Simulation summary

At the DFT (r2SCAN) level, a neutral rhodium-site vacancy (V_Rh) in AuCuRhZn in F-43m (simulation box of 32 atoms) shows a DOS within ~0.4 eV of EF of 0.317 states/eV per atom.